DFT results

1. In3SbTe6 in P21/m: r2SCAN+rVV10 shear modulus 11.0 GPa, Young's modulus 28.7 GPa, Poisson ratio 0.31, density 6.28 g/cm³, hydrostatic bulk modulus 22.2 GPa, universal anisotropy index 4.3